Simulation summary

DFT-r2SCAN gives a Ga atom (bonded to 4 O; 2.96 Å from the defect) at interstitial H (charge -1; as H on metal; nearest metals Zn at 1.6 Å, In at 1.9 Å, Zn at 2.6 Å, Ga at 3.0 Å and In at 3.3 Å) in InGaZnO4 with an amorphous structure (remark: not checked against measurements; a learned potential made the glass; usually not the lowest form at this charge; without the cell's charged background, about 0.2 eV higher per unit of positive charge; with the core hole its sign may differ) a Ga 1s XPS binding energy shift (initial-state approximation) referenced to the mean of all Ga sites in the defect-free film of 0.00 eV and an initial-state Ga 1s core-level binding energy shift relative to the same atom in the defect-free structure of -0.14 eV.

r2SCAN+rVV10 gives the etch step (*O)2SiF2 + CF4(g) → (*O)SiF3 + *OCF3 (CF4 breaking the Si-O back bond; once the site has reacted with 1 HF) on SiO2(101) surface in the α-cristobalite phase with a silanol number of 4.9 OH/nm² (single silanols) (simulation cell of 1.63 nm²) (remark: charges from the smooth valence density) a q_Bader(TS) summed over the atoms from the gas of -0.04 e and a total Bader charge of the gas-derived atoms in the adsorbed product state of -0.28 e.

HSE06-D3(BJ)//r2SCAN+rVV10 gives the reaction Hf* + 2 AlCl3(g) → [2 Al in Hf's place, with 2 Cl adsorbed]* + HfCl4(g) at a top Hf atom (originally bonded to 5 O) on amorphous HfO2 at zero adsorbate coverage (surface area of 1.19 nm² per cell) (remark: not checked against measurements; one patch of a glass that a learned potential made; the new atom lies far from the old one's site) a reaction energy of the conversion of -4.02 eV.